First-principles data

1. gas-phase reaction VCl3(OEt) → VCl3 + OEt: r2SCAN-D4//PBE0-D3(BJ) (remark: not checked against measurements) bond dissociation enthalpy (BDE) at 298 K 338.6 kJ mol⁻¹
2. gas-phase reaction TaCl4(OtBu) → TaCl3(OtBu) + Cl: CCSD(T)//PBE0-D3(BJ) bond dissociation enthalpy (BDE) at 298 K 377.6 kJ mol⁻¹
3. gas-phase reaction As(OEt)3 → As(OEt)2 + OEt: ωB97M(2)//PBE0-D3(BJ) (remark: not checked against measurements) bond dissociation enthalpy (BDE) at 298 K 331.7 kJ mol⁻¹
4. gas-phase reaction HfEt → Hf + Et: ωB97M(2)//PBE0-D3(BJ) (remark: not checked against measurements; spin-orbit coupling is treated only roughly) bond dissociation enthalpy (BDE) at 298 K 232.1 kJ mol⁻¹
5. gas-phase reaction Ru(PhEt)(chd) → Ru(PhEt) + chd, PhEt: ethylbenzene, chd: 1,3-cyclohexadiene: r2SCAN-D4//PBE0-D3(BJ) (remark: not checked against measurements) bond dissociation enthalpy (BDE) at 298 K 362.5 kJ mol⁻¹
6. gas-phase reaction Si(SiH3)F3 → SiF3 + SiH3: r2SCAN-D4//PBE0-D3(BJ) bond dissociation enthalpy (BDE) at 298 K 320.5 kJ mol⁻¹
7. gas-phase reaction AlMe2(NCO) → AlMe2 + NCO: ωB97M-V//PBE0-D3(BJ) (remark: not checked against measurements) bond dissociation enthalpy (BDE) at 298 K 535.4 kJ mol⁻¹, Gibbs free energy of reaction at 298 K and 1 bar 489 kJ mol⁻¹, Gibbs free energy of reaction at 500 K and 1 bar 455 kJ mol⁻¹, Gibbs free energy of reaction at 700 K and 1 bar 421 kJ mol⁻¹
8. the gas-phase reaction Ir(EtCp)(C2H4)2 → Ir(EtCp)(C2H4) + C2H4: CCSD(T)//PBE0-D3(BJ) (remark: not checked against measurements) bond dissociation enthalpy (BDE) at 298 K 199.6 kJ mol⁻¹
9. the gas-phase reaction Ta(OMe)5 → Ta(OMe)4 + OMe: PBE0-D3(BJ) (remark: not checked against measurements) bond dissociation enthalpy (BDE) at 298 K 406.6 kJ mol⁻¹, entropy change of the reaction at 298 K and 1 bar 189 J/(mol K)
10. gas-phase reaction Ge(NEtMe)4 → Ge(NEtMe)3 + NEtMe: ωB97M(2)//PBE0-D3(BJ) (remark: not checked against measurements) bond dissociation enthalpy (BDE) at 298 K 317.9 kJ mol⁻¹
11. gas-phase reaction Cr(dmap)3 → Cr(dmap)2 + dmap, dmap: 1-dimethylamino-2-propoxo: ωB97M(2)//PBE0-D3(BJ) (remark: not checked against measurements) bond dissociation enthalpy (BDE) at 298 K 306.6 kJ mol⁻¹
12. the gas-phase reaction ZnH(NH2) → Zn(NH2) + H: ωB97M-V//PBE0-D3(BJ) bond dissociation enthalpy (BDE) at 298 K 345.6 kJ mol⁻¹, Gibbs free energy of reaction at 298 K and 1 bar 312 kJ mol⁻¹, Gibbs free energy of reaction at 500 K and 1 bar 289 kJ mol⁻¹, Gibbs free energy of reaction at 700 K and 1 bar 265 kJ mol⁻¹
13. gas-phase reaction Ru(guan)2 → Ru(guan) + guan, guan: N,N'-diisopropyl-2-dimethylamidoguanidinato: r2SCAN-D4//PBE0-D3(BJ) (remark: not checked against measurements; a ground state's spin is unsure) bond dissociation enthalpy (BDE) at 298 K 433.4 kJ mol⁻¹
14. gas-phase reaction WCl2(OH)4 → WCl2(OH)3 + OH: r2SCAN-D4//PBE0-D3(BJ) (remark: not checked against measurements) bond dissociation enthalpy (BDE) at 298 K 325.9 kJ mol⁻¹
15. gas-phase reaction SbH2(NH2) → SbH2 + NH2: CCSD(T)//PBE0-D3(BJ) (remark: not checked against measurements) bond dissociation enthalpy (BDE) at 298 K 251.1 kJ mol⁻¹
16. the gas-phase reaction Ru(C2H4)(CO)4 → Ru(CO)4 + C2H4: ωB97M(2)//PBE0-D3(BJ) (remark: this method missed its lab check) bond dissociation enthalpy (BDE) at 298 K 136.8 kJ mol⁻¹
17. gas-phase reaction Ga(CH2Ph)Cl2 → GaCl2 + CH2Ph: r2SCAN-D4//PBE0-D3(BJ) (remark: not checked against measurements) bond dissociation enthalpy (BDE) at 298 K 232.0 kJ mol⁻¹
18. gas-phase reaction AlMeF2 → AlF2 + Me: r2SCAN-D4//PBE0-D3(BJ) (remark: not checked against measurements) bond dissociation enthalpy (BDE) at 298 K 330.1 kJ mol⁻¹
19. gas-phase reaction RuO2 → RuO + O: ωB97M(2)//PBE0-D3(BJ) (remark: not checked against measurements; far from the other functionals; spin-orbit coupling is treated only roughly) bond dissociation enthalpy (BDE) at 298 K 569.2 kJ mol⁻¹
20. gas-phase reaction VH4 → VH3 + H: ωB97M(2)//PBE0-D3(BJ) (remark: not checked against measurements) bond dissociation enthalpy (BDE) at 298 K 171.9 kJ mol⁻¹
21. the gas-phase reaction Ti(OEt)4 → Ti(OEt)3 + OEt: CCSD(T)//PBE0-D3(BJ) (remark: not checked against measurements) bond dissociation enthalpy (BDE) at 298 K 405.7 kJ mol⁻¹
22. gas-phase reaction Pb(NMe2)3 → Pb(NMe2)2 + NMe2: r2SCAN-D4//PBE0-D3(BJ) (remark: not checked against measurements) bond dissociation enthalpy (BDE) at 298 K 75.6 kJ mol⁻¹
23. gas-phase reaction AlMe2(NEtMe) → AlMe2 + NEtMe: ωB97M-V//PBE0-D3(BJ) (remark: not checked against measurements) bond dissociation enthalpy (BDE) at 298 K 402.1 kJ mol⁻¹, Gibbs free energy of reaction at 298 K and 1 bar 347 kJ mol⁻¹, Gibbs free energy of reaction at 500 K and 1 bar 309 kJ mol⁻¹, Gibbs free energy of reaction at 700 K and 1 bar 271 kJ mol⁻¹
24. gas-phase reaction AlMe2(tBu) → AlMe2 + tBu: PBE0-D3(BJ) (remark: not checked against measurements) bond dissociation enthalpy (BDE) at 298 K 266.9 kJ mol⁻¹, entropy change of the reaction at 298 K and 1 bar 173 J/(mol K)
25. gas-phase reaction SiCl2(OH)2 → SiCl2(OH) + OH: r2SCAN-D4//PBE0-D3(BJ) (remark: not checked against measurements) bond dissociation enthalpy (BDE) at 298 K 527.6 kJ mol⁻¹
26. gas-phase reaction WOF4(SMe2) → WOF4 + Me2S: CCSD(T)//PBE0-D3(BJ) bond dissociation enthalpy (BDE) at 298 K 80.7 kJ mol⁻¹
27. gas-phase reaction Ru(acnac)2 → Ru(acnac) + acnac, acnac: 4-methylamino-3-penten-2-onato: ωB97M(2)//PBE0-D3(BJ) (remark: not checked against measurements) bond dissociation enthalpy (BDE) at 298 K 451.4 kJ mol⁻¹
28. gas-phase reaction SiF3(Me-amd) → SiF2(Me-amd) + F, Me-amd: N,N'-dimethylacetamidinato: CCSD(T)//PBE0-D3(BJ) bond dissociation enthalpy (BDE) at 298 K 677.1 kJ mol⁻¹
29. gas-phase reaction Ru(hfac)3 → Ru(hfac)2 + hfac, hfac: hexafluoroacetylacetonato: ωB97M(2)//PBE0-D3(BJ) (remark: not checked against measurements) bond dissociation enthalpy (BDE) at 298 K 359.9 kJ mol⁻¹
30. the gas-phase reaction Zr(allyl)(NMe2)3 → Zr(NMe2)3 + allyl: PBE0-D3(BJ) (remark: not checked against measurements) bond dissociation enthalpy (BDE) at 298 K 257.7 kJ mol⁻¹, entropy change of the reaction at 298 K and 1 bar 175 J/(mol K)
31. gas-phase reaction GaCl2(acac) → GaCl(acac) + Cl, acac: acetylacetonato: PBE0-D3(BJ) (remark: not checked against measurements) bond dissociation enthalpy (BDE) at 298 K 432.9 kJ mol⁻¹, entropy change of the reaction at 298 K and 1 bar 146 J/(mol K)
32. the gas-phase reaction Si(NMe2)3(OiPr) → Si(NMe2)2(OiPr) + NMe2: ωB97M(2)//PBE0-D3(BJ) (remark: not checked against measurements) bond dissociation enthalpy (BDE) at 298 K 426.0 kJ mol⁻¹